formula & space group & method & σ_abs/V for a small spherical nanoparticle in water at λ = 400–700 nm [μm²/μm³] & σ_abs/V for a small spherical nanoparticle in water at λ = 700–1350 nm [μm²/μm³] \\
\hline
orthorhombic Sc₃Pt₃Zn & #63 & DFT (r2SCAN) & 21 & 4.9 \\
TaNb2Ga2 & P4/mbm & DFT (r2SCAN) & 12 & 5.3 \\
orthorhombic Ca₃Ag₄Ga₄ & #71 & DFT (r2SCAN) & 35 & 4.7 \\
Cr3Si-type Nb₃Os & - & DFT (r2SCAN) & 9.0 & 3.2 \\
orthorhombic Mn₂C & #58 & DFT (r2SCAN) & 14 & 5.7 \\
cubic Sr₂TiIrO₆ & #225 & DFT (r2SCAN) & 8.1 & 2.0 \\
monoclinic OsGe₂ & #12 & DFT (r2SCAN) & 4.4 & 1.4 \\
rhombohedral Hf₃Zr₃TaN₈ & #166 & DFT (r2SCAN) & 40 & 4.2 \\
hexagonal HfZrCTe & #186 & DFT (r2SCAN) & 18 & 5.9 \\
orthorhombic Sc₄BiSe₂ & #63 & DFT (r2SCAN) & 21 & 8.2 \\
YZn2 & Fd-3m & DFT (r2SCAN) & 26 & 4.0 \\
tetragonal Ti₄FeIr & #123 & DFT (r2SCAN) & 9.9 & 3.6 \\
monoclinic Y₅ZrP₆ & #12 & DFT (r2SCAN) & 12 & 4.9 \\
trigonal Mg₂Au₃Ga & #164 & DFT (r2SCAN) & 8.5 & 2.5 \\
La4BiSb2P & P2/m & r²SCAN+rVV10 & 11 & 5.1 \\
NbCo2Ir & P4/mmm & DFT (r2SCAN) & 6.5 & 2.3 \\
orthorhombic Sr₃PtAg & #65 & DFT (r2SCAN) & 39 & 8.0 \\
monoclinic ZrCu₄Al₂ & #11 & DFT (r2SCAN) & 15 & 5.3 \\
orthorhombic Sc₅ZrIr₆ & #71 & DFT (r2SCAN) & 19 & 5.2 \\
tetragonal MgGa₂Sn₂ & #127 & DFT (r2SCAN) & 4.7 & 1.5 \\
tetragonal CaPt₂GeSi & #129 & DFT (r2SCAN) & 28 & 5.0 \\
tetragonal BaYMn₂O₅ & #129 & r²SCAN+U & 3.4 & 10 \\
orthorhombic Sr₂AuTe & #63 & r²SCAN+rVV10 & 9.9 & 16 \\
hexagonal PdAuO₂ & #194 & DFT (r2SCAN) & 12 & 10 \\